B on Si's site next to F on O's site in HfSiO4 (space group I41/amd) (in its lowest form at each charge) was studied in HSEsol (remark: the pair may not be bound; not checked against measurements), where its lowest principal value of the defect elastic dipole, q = -2, Fermi energy at the valence-band maximum (expansion positive) equals -3.2 eV, its intermediate principal component of the defect elastic dipole in charge state -2, Fermi energy at the valence-band maximum, positive for a defect that expands the host equals 0.0 eV and its elastic dipole tensor, max. principal value (q = -2, EF at VBM, > 0 for expansion) equals 6.5 eV.

W on Ga's site in α-Ga2O3 (space group R-3c) (charge +3, no free-carrier scattering, 1e20 defects/cm³) was studied in PBEsol (partly with r2SCAN force constants) + T-matrix and Boltzmann transport (remark: the same calculation in r2SCAN missed its lab check on dopants that give free carriers; the defect's scattering is probably a little low), where its lattice thermal conductivity perpendicular to the c axis at 300 K equals 11.2 W/(m K) and its lattice contribution to the thermal conductivity in the c direction at 300 K equals 11.9 W/(m K).

NH2 adsorbed on bare NiO(100) (coverage 0.73 per nm², intact) was studied in HSE06-D3//r2SCAN+rVV10 (remark: not checked against measurements; no Hubbard U), where its adsorption energy (negative if bound) equals -0.95 eV.

A Si dangling bond (backed by three Si, a centre of the Pb family) near the interface of SiO2 on a Si(001) substrate (0.9 Å into the Si from interface 1, total charge 0, reaction: Si-H + H′2 → Si-H′ + HH′) was studied in RPBE (remark: one path at one site in one model; the same calculation in HSE06 missed its lab check), where its forward activation energy equals 2.55 eV, its reverse barrier equals 2.37 eV and its energy of the final state relative to the initial state equals 0.18 eV.

polar orthorhombic (Pca21) ZrO2 with Al on 6.25% of the cation sites and Cl on 3.12% of the anion sites (stress-free, one quasi-random Zr30Al2O62Cl2 cell) was studied in DFT-LDA (remark: not checked against measurements), where its mean optical dielectric constant equals 5.40.

Within optB88-vdW//rev-vdW-DF2, the reaction SiH3N(CH3)2* → N(CH3)2* + SiH3* on Si-terminated MnP-type RhSi(011) (axes b < a < c) precovered with 7.6 Cl per nm² (1.58 nm² cell) (remark: the same calculation in rev-vdW-DF2 missed its lab check on clean surfaces' barriers; any barrier to entering the layer is left out) is found to have a transition-state energy referenced to the vapor-phase reactant of -0.33 eV.

H_i at the SiO2/GaN interface for both polarities of GaN (1.6 Å into the amorphous SiO2 from interface 1, the Ga face, (0001), of GaN against SiO2, bonded to 1 O at charge +1, bonded to 1 Ga at charge -1) was studied in HSE06 hybrid DFT (remark: one site in one model; the H stays a proton, with its electrons on the stack's own atoms; this method missed its lab check), where its isotropic HFCC (69Ga) of the atom with the largest spin population, charge state 0 equals 3363.1 MHz.

Within rev-vdW-DF2//r2SCAN+rVV10, the reaction O(surface) + 2 HCl(g) → 2 Cl(surface) + H2O(g) on initially clean α-Al2O3(1-102) surface with 4.1 O atoms per nm² each replaced by 2 Cl (1.22 nm² cell) (remark: not checked against measurements; a rebuilt layer, which a real surface needn't reach) is found to have an average ΔE of reaction over the coverage range from zero to the present coverage of -1.08 eV and a mean energy of reaction for raising the coverage from 1.6 per nm² to this value of -1.01 eV.

One impact of a neutral 25 eV Ne atom on rearranged form of bare β-Si3N4(0001) (incident along the normal, on a line that passes 1.78 Å from N 0.8 Å below the top and 0.46 Å from Si 1.9 Å below the top, slab at 0 K, at the moment of the greatest force on the projectile) was studied in r2SCAN+rVV10 on r2SCAN geometries (remark: not checked against measurements; one trajectory, not a mean), where its potential energy V (zero for the slab at rest with the projectile far away) equals 15.09 eV.

A Zn atom (with a share of the trapped electrons; neighbours O at 2.01, 2.02 and 2.26 Å; nearest metal Zn at 2.84 Å; 1.58 Å from the defect) at an O vacancy with one H 2.3 Å away (charge -1; as H on metal; the missing O was bonded to 2 In and 2 Zn; the metals nearest to the vacant site are Zn at 1.6 Å, In at 1.8 Å, Zn at 1.9 Å, In at 2.3 Å and Ga at 3.4 Å) in amorphous InGaZnO4 (cooled at 270 K/ps) was studied in LAK on r2SCAN geometries (remark: such values missed their lab check; a learned potential made the glass; it may ionize in a larger cell; metals trap two of the electrons, and in HSE06 such forms are almost never as stable as charge +1; the sign means little, as η is near 1), where its ⁶⁷Zn NMR quadrupolar coupling parameter C_Q equals -20.1 MHz and its electric-field-gradient (EFG) asymmetry η equals 0.88.

Within HSE06 hybrid DFT, a Hf_Zr-Ti_Zr pair in m-O2Zr (charge -2, spin 1, about C1 symmetry, nucleus: O with 2 Zr at 2.11 to 2.23 Å, 1 Hf at 2.15 Å and 1 Ti at 2.25 Å, 2.25 Å from the atom with the most spin) is found to have a ¹⁷O principal hyperfine coupling constant (smallest in magnitude) of -1.27 MHz, a ¹⁷O A-tensor eigenvalue of intermediate magnitude of 2.01 MHz, a principal component of A(¹⁷O) with the largest absolute value of 3.38 MHz and a core-polarisation term of the isotropic ¹⁷O HFCC of 0.38 MHz.

Within r2SCAN meta-GGA, an O atom (bonded to 2 In and 1 Ga at 1.83 to 2.16 Å) in amorphous indium gallium oxide with an atomic In:Ga ratio of 2:1 (defect-free, quenched sample 6) (remark: such values missed their lab check; a learned potential made the glass) is found to have an oxygen-17 quadrupolar coupling C_Q of 5.73 MHz and an electric-field-gradient (EFG) asymmetry η of 0.42.

Within HISS, the SiO2/4H-SiC(11-20) interface with one nearby Si atom replaced by C (2.0 Å into the amorphous SiO2 from interface 2, at a site bonded to 1 C + 3 O) (remark: one site in one model; not converged with the cell's size; the same calculation in HSE06 missed its lab check) is found to have a 0/-2 CTL referenced to the 4H-SiC VBM of 3.60 eV.

an K atom inserted into amorphous TaC (relaxed from the largest voids, mean over sites) was studied in RPBE on r2SCAN geometries (remark: the same calculation in r2SCAN missed its lab check; a learned potential made the glass; the glass settled further at some sites; other atoms move most in some hops; single hops understate the barrier to diffusion), where its minimum migration energy for one hop equals 2.17 eV.

An In atom (bonded to 5 O at 2.07 to 2.25 Å; 3.3 Å from the defect's centre; 0.6 Å into the amorphous InGaZn4O7 from the interface) at an O vacancy (charge 0; 2.0 Å into the amorphous InGaZn4O7 from the interface) in a stack of amorphous HfO2 film on amorphous InGaZn4O7 was studied in HSE06 ΔSCF (remark: atoms' shifts narrowly missed their lab check; one small model of the interface; includes a wider rearrangement of the stack; atoms move off their sites), where its In 3d core-level shift relative to the same atom in the defect-free structure equals 0.35 eV.

the aqueous cleavage of the Si-O bond of Si(OH)2F-OH by HO2⁻ (keeping its O-O bond) (3 further explicit waters, etchant at 1 mol/L, associative path) was studied in r2SCAN-D4/SMD//B3LYP-D4 (remark: this method missed its lab check; the change with temperature is unreliable), where its log₁₀(k_TST/s⁻¹) per bond (80 °C, [etchant] = 1 M) equals 4.8.